DFT results

## BaPdInAl (R3m)
rev-vdW-DF2 results
average DOS within approximately ±0.2 eV of the Fermi level: 0.876 states/eV per atom
average Fermi velocity: 3.794 10⁵ m/s

## BaN2 (C2/c)
r²SCAN-L results
average DOS within approximately ±0.2 eV of the Fermi level: 0.515 states/eV per atom

## V3S2 (I4/mmm), pressurized to 3 GPa
BEEF-vdW results
average DOS within approximately ±0.2 eV of the Fermi level: 0.699 states/eV per atom

## CaAg2Sn3 (P6/mmm)
HSEsol results
average DOS within approximately ±0.2 eV of the Fermi level: 0.253 states/eV per atom
modulus of rigidity (Hill average): 11.44 GPa
aggregate Young's modulus Y (VRH): 32.25 GPa
second-order elastic constant C11: 92.51 GPa
second-order elastic constant C12: 41.59 GPa
second-order elastic constant C13: 36.42 GPa